DFT results

transition-state theory on RPBE with r2SCAN+rVV10's prefactor predicts that a single Ru adatom on Cu(111) with a quarter monolayer of O (remark: not checked against measurements; the adatom is metastable, as it's lower once it enters or rearranges the surface; the added element's arrangement is assumed) has a site-to-site jump frequency per path along the easiest direction at 25 °C of 1.1e+08 s⁻¹, a site-to-site jump frequency per path along the easiest direction at 100 °C of 1.1e+09 s⁻¹, a site-to-site jump frequency per path along the easiest direction at 250 °C of 1.6e+10 s⁻¹ and a site-to-site jump frequency per path along the easiest direction at 400 °C of 7.1e+10 s⁻¹. transition-state theory on PBEsol with r2SCAN+rVV10's prefactor predicts that a single Co adatom on Ru(0001) covered by one pseudomorphic Al layer (remark: not checked against measurements; functionals disagree on its spin; the added element's arrangement is assumed) has a site-to-site jump frequency per path along the easiest direction at 25 °C of 1.2e+09 s⁻¹, a site-to-site jump frequency per path along the easiest direction at 100 °C of 6.3e+09 s⁻¹, a site-to-site jump frequency per path along the easiest direction at 250 °C of 4e+10 s⁻¹ and a site-to-site jump frequency per path along the easiest direction at 400 °C of 1.1e+11 s⁻¹.